Calculated properties

hybrid DFT (HSE06) gives LuTaS4 (C2/c) (uniaxial strain ∥ [001]: +0.5%) a longest distance from Lu to its first shell of neighbours of 2.865 Å and a mean transverse strain of -0.156 %.